AuS2Br (C222_1) was studied in r2SCAN+D3(BJ) (remark: doubtful), where its harmonic average of the effective mass of holes over crystal directions equals 1.008 mₑ.